{"compound": "Nb-Ag compound NbAg", "space_group": "Cmmm", "method": "PBEsol", "remark": "doubtful", "lattice constant a [Å]": 3.719, "lattice constant b [Å]": 4.013}
{"compound": "PdPt₃GeSi₃", "space_group": "Pm", "method": "PBE", "mean distance from the Pd site to its 10 nearest neighbours [Å]": 2.724}